We ran HSE06-D3(BJ)//r2SCAN+rVV10 on the reaction PH3(g) + Cl* → PH2* + HCl(g) (exchange with a surface group; the two bonds swap partners) at a surface Ge atom next to Si on Cl/Si(001)-(2×1) (2.36 nm² cell) (remark: not checked against measurements) and found that its activation barrier from the adsorbed state is 0.62 eV, its ETS − E(separated reactants) is 0.44 eV and its reverse reaction barrier measured from an intermediate is 0.37 eV.